Computed values

(100) Cs₂PbCl₂At₂ surface in #139, 8.5 Å film / HSE06 / average nearest-neighbor distance 3.197 Å / film thickness measured between the outermost atomic centers 5.772 Å / minimum distance between any two atoms 2.772 Å
(010) CdHg₄SSe₄ surface in #44, 4.3 Å film / r2SCAN / average nearest-neighbor distance 2.557 Å / film thickness measured between the outermost atomic centers 2.797 Å / minimum distance between any two atoms 2.473 Å
(101) ZrAu surface in #123, 9.8 Å film / r2SCAN / average nearest-neighbor distance 2.944 Å / film thickness measured between the outermost atomic centers 7.300 Å / minimum distance between any two atoms 2.916 Å
SrNi2Ga2 in P4/nmm, (100) surface, 4.2 Å film / r2SCAN / average nearest-neighbor distance 2.487 Å / film thickness measured between the outermost atomic centers 3.678 Å / minimum distance between any two atoms 2.395 Å
(100) Ti₄NbN₄ surface in #87, 6.7 Å film / r2SCAN / average nearest-neighbor distance 1.997 Å / film thickness measured between the outermost atomic centers 6.001 Å / minimum distance between any two atoms 1.932 Å
Ga2SSeTe in Cm, (010) surface, 3.9 Å film / HSE06 / average nearest-neighbor distance 2.297 Å / film thickness measured between the outermost atomic centers 2.803 Å / minimum distance between any two atoms 2.197 Å
(010) BaCuSn surface in #12, 8.7 Å film / r2SCAN / average nearest-neighbor distance 2.732 Å / film thickness measured between the outermost atomic centers 6.739 Å / minimum distance between any two atoms 2.479 Å
(110) PtAl₃ surface in #62, 7.6 Å film / r2SCAN / average nearest-neighbor distance 2.516 Å / film thickness measured between the outermost atomic centers 6.045 Å / minimum distance between any two atoms 2.432 Å
(100) TiIn₂ surface in #65, 8.5 Å film / r2SCAN / average nearest-neighbor distance 2.936 Å / film thickness measured between the outermost atomic centers 7.922 Å / minimum distance between any two atoms 2.833 Å
BaSeS in #63, two-dimensional crystal, 3 layers / HSE06+D3 / average nearest-neighbor distance 2.569 Å / thickness d from the bottommost to the topmost atom 26.38 Å / mean interlayer distance 9.699 Å
(110) ScZrInGa surface in #99, 6.5 Å film / r2SCAN / average nearest-neighbor distance 2.966 Å / film thickness measured between the outermost atomic centers 4.566 Å / minimum distance between any two atoms 2.889 Å
Ni3Ag3Sn2 in R-3m, (11-20) surface, 10.9 Å film / r2SCAN / average nearest-neighbor distance 2.589 Å / film thickness measured between the outermost atomic centers 9.024 Å / minimum distance between any two atoms 2.469 Å
Sc2TiZn3 in P4/mmm, (110) surface, 9.1 Å film / r2SCAN / average nearest-neighbor distance 2.742 Å / film thickness measured between the outermost atomic centers 7.252 Å / minimum distance between any two atoms 2.616 Å
(110) Y₄PtIn₃ surface in #123, 12.5 Å film / r2SCAN / average nearest-neighbor distance 3.120 Å / film thickness measured between the outermost atomic centers 10.05 Å / minimum distance between any two atoms 2.797 Å
(101̄1) Zr₅C₄ surface in #166, 8.6 Å film / r2SCAN / average nearest-neighbor distance 2.196 Å / film thickness measured between the outermost atomic centers 7.560 Å / minimum distance between any two atoms 2.105 Å
(010) Pd₅Au surface in #12, 12.4 Å film / r2SCAN / average nearest-neighbor distance 2.730 Å / film thickness measured between the outermost atomic centers 10.98 Å / minimum distance between any two atoms 2.704 Å
WRu6Al5 in Cmmm, (010) surface, 6.3 Å film / r2SCAN / average nearest-neighbor distance 2.562 Å / film thickness measured between the outermost atomic centers 4.263 Å / minimum distance between any two atoms 2.547 Å
Ba4SiGe in R-3m, (10-10) surface, 9.6 Å film / r2SCAN / average nearest-neighbor distance 3.302 Å / film thickness measured between the outermost atomic centers 8.761 Å / minimum distance between any two atoms 3.147 Å
(001) RbNaMgO₂ surface in #15, 9.3 Å film / HSE06 / average nearest-neighbor distance 2.169 Å / film thickness measured between the outermost atomic centers 8.218 Å / minimum distance between any two atoms 1.848 Å
(010) Fe₅Ni₆Cu surface in #65, 5.3 Å film / PBEsol / average nearest-neighbor distance 2.447 Å / film thickness measured between the outermost atomic centers 3.587 Å / minimum distance between any two atoms 2.430 Å
CaNbB4 in P6/mmm, (11-20) surface, 6.2 Å film / r2SCAN / average nearest-neighbor distance 1.995 Å / film thickness measured between the outermost atomic centers 5.650 Å / minimum distance between any two atoms 1.666 Å
(110) TaCo₂In surface in #225, 4.3 Å film / r2SCAN / average nearest-neighbor distance 2.511 Å / film thickness measured between the outermost atomic centers 2.831 Å / minimum distance between any two atoms 2.429 Å
(112̄0) In₃Cu₂Co₂Sb₃ surface in #156, 4.1 Å film / PBEsol / average nearest-neighbor distance 2.502 Å / film thickness measured between the outermost atomic centers 3.591 Å / minimum distance between any two atoms 2.437 Å
(010) Zr₂Mo₃Ge₄ surface in #14, 10.2 Å film / r2SCAN / average nearest-neighbor distance 2.588 Å / film thickness measured between the outermost atomic centers 8.824 Å / minimum distance between any two atoms 2.428 Å
Sr2PdAg in P4/mmm, (110) surface, 5.3 Å film / r2SCAN / average nearest-neighbor distance 2.989 Å / film thickness measured between the outermost atomic centers 3.017 Å / minimum distance between any two atoms 2.944 Å
(101) Sc₂NbSi₂ surface in #127, 13.0 Å film / r2SCAN / average nearest-neighbor distance 2.602 Å / film thickness measured between the outermost atomic centers 12.28 Å / minimum distance between any two atoms 2.403 Å
Sr6AlSb2 in P-62m, (10-10) surface, 14.9 Å film / PBEsol / average nearest-neighbor distance 3.306 Å / film thickness measured between the outermost atomic centers 13.47 Å / minimum distance between any two atoms 3.192 Å
Sc6FeZn5 in Immm, (001) surface, 20.6 Å film / r2SCAN / average nearest-neighbor distance 2.774 Å / film thickness measured between the outermost atomic centers 18.36 Å / minimum distance between any two atoms 2.636 Å
YHfP2 in R-3m, (11-20) surface, 7.6 Å film / r2SCAN / average nearest-neighbor distance 2.585 Å / film thickness measured between the outermost atomic centers 5.987 Å / minimum distance between any two atoms 2.460 Å
(101) Fe₂CoPd₃ surface in #123, 10.3 Å film / r2SCAN / average nearest-neighbor distance 2.569 Å / film thickness measured between the outermost atomic centers 9.524 Å / minimum distance between any two atoms 2.425 Å
(001) MnAu₂Sn₆ surface in #71, 21.4 Å film / PBEsol / average nearest-neighbor distance 2.778 Å / film thickness measured between the outermost atomic centers 18.80 Å / minimum distance between any two atoms 2.729 Å
(112̄0) NiAl₅ surface in #164, 8.4 Å film / r2SCAN / average nearest-neighbor distance 2.558 Å / film thickness measured between the outermost atomic centers 6.972 Å / minimum distance between any two atoms 2.310 Å